Task: estimate the GGA-PBEsol result for Co at the Ir(111)/bcc Ta(110) coincidence interface (interfacial solute density of one atom per 0.77 nm², 6:5 surface cells in coincidence at 19.5°, tantalum layer strained by 0.8% and -1.3%) (remark: the same calculation in r2SCAN missed its lab check; an idealized interface, with no sites tried inside the Ta; the conductor would break within itself first).
Answer: free-surface minus interface segregation energy per solute atom (Rice-Wang, negative = embrittling), with the solute on the Ta fracture surface 0.30 eV

Q: What does HSE06 on r2SCAN geometries give for an O atom (bonded to 4 In; 2.93 Å from the defect) at an O vacancy holding one H (charge +1; as H on metal; the missing O was bonded to 2 In and 1 Ga; nearest metals Ga at 1.9 Å, In at 2.1 Å, In at 2.7 Å, In at 3.3 Å and In at 3.5 Å) in amorphous In-Ga oxide (In:Ga = 2:1) (remark: such values missed their lab check; a learned potential made the glass)?
A: The C_Q(¹⁷O) is 2.07 MHz.

Task: estimate the HSE result for an O vacancy near the interface of Al2O3 on In-terminated InP(001) (0.1 Å into the amorphous Al2O3 from interface 1, the upper cation-terminated (001) face of InP against Al2O3, at a site bonded to 1 Al + 2 In) (remark: one site in one model; one charge is only metastable; includes a wider rearrangement of the stack; a charge may be bound only by the small cell; this method missed its lab check).
Answer: defect level (-1/-2) above E_V of a-Al2O3 3.86 eV and thermodynamic transition level (-1/-2), energy below the conduction band minimum of amorphous Al2O3 1.58 eV

Task: estimate the r2SCAN+rVV10 result for the etch step (*Si)GeCl3 → *SiCl + GeCl2(g) (GeCl2 leaving; once the site has reacted with 2 HCl) on (100)-oriented Si0.5Ge0.5 with a 2×1 surface whose dimer atoms each carry one Cl (1.22 nm² cell, at the germanium atom that initially has bonds of 2.15, 2.15 and 2.15 Å to chlorine and 2.43 Å to silicon and loses the 2.15 and 2.43 Å bonds) (remark: includes the strain of a crowded layer; its k-points omit Γ, so the gap may be too wide; one random arrangement of the alloy).
Answer: vacuum-referenced highest occupied eigenvalue of the slab prior to the step -6.34 eV and energy of the lowest unoccupied state of the initial slab, referenced to vacuum -4.75 eV

Q: What does r2SCAN on HSE06 geometries give for a B antisite on the N site in c-BN (charge +1, spin 1/2, about Cs symmetry, nucleus: N with 4 B at 1.55 to 1.57 Å, 2.54 Å from the atom with the most spin, mean of 2 alike) (remark: the ground state is unsure)?
A: The ¹⁴N nuclear quadrupole coupling constant is 0.23 MHz and the net unpaired spin inside the atomic Voronoi polyhedron is 0.042 electrons.

Q: What does HSE06 ΔSCF on r2SCAN+rVV10 geometries give for a Cl atom (bonded to Ti; one of 2 alike) of intact adsorbed TiCl4 on (0001) surface of AlN with three fluorine atoms for every four outermost aluminum atoms (coverage 1.00 × 10¹⁴ cm⁻²) (remark: not checked against measurements; the slab has an unscreened polarization field; a bond of the surface opens)?
A: The chemical shift ΔE_b of the chlorine 2p3/2 binding energy relative to chlorine bonded to titanium in TiCl4 vapour is -0.94 eV.

Task: estimate the r²SCAN result for an H atom (neighbours Zn at 1.61 Å (which has 3 O), Zn at 1.67 Å (3 O); nearest O at 2.67 and 2.82 Å) at an O vacancy holding two H (charge 0; as two H on metals; the missing O was bonded to 2 Ga and 1 Zn; nearest metals Ga at 1.7 Å, Ga at 2.9 Å, Ga at 3.1 Å, Zn at 3.6 Å and Ga at 3.7 Å) in amorphous gallium-zinc oxide (1:1 Ga:Zn) (remark: such values missed their lab check, which had only other elements; a learned potential made the glass; includes a lasting rearrangement of the glass; the sign means little, as η is near 1).
Answer: ²H quadrupole coupling constant C_Q -0.049 MHz and η (EFG) 0.97

Task: estimate the rev-vdW-DF2 result for an ordered monolayer of the carboxylic acid C12H25NO2 (R-COOH → RCOO* + ½ H2, R = 11-aminoundecyl) on unmodified RuAl (110) surface (3.19 molecules per square nanometre, with 2 in the computational cell) (remark: this kind of calculation missed its lab check; r2SCAN+rVV10's magnetism here may be an artefact; such changes were mostly too negative).
Answer: WF shift vs. uncoated substrate -1.85 eV